DFT results

Si0.5Ge0.5(100)-(2×1), with one Cl on each dimer atom, one impact of a neutral 15 eV Ar atom, incident along the normal, aimed at a point 0.1 Å from the highest atom, which is Cl, on a line that passes 0.10 Å from Cl 2.0 Å above the top and 0.75 Å from Ge at the top, slab at 0 K, at the moment of the greatest force on the projectile; r2SCAN (remark: not checked against measurements; one trajectory, not a mean); potential energy relative to the slab at rest and the projectile at infinity: 8.48 eV